Computed values

compound, system, method, remark, stable charge with the Fermi level at the VBM of amorphous InGaZnO4 [e], stable charge with the Fermi level at the CBM of amorphous InGaZnO4 [e]
an O vacancy with added N near the interface of amorphous SiO2 on amorphous InGaZnO4, 1.2 Å into the amorphous InGaZnO4 from interface 2, DFT-r2SCAN, one site in one model; shallow levels aren't counted; a charge that is stable in HSE06 wasn't tried in r2SCAN, 0.00, -1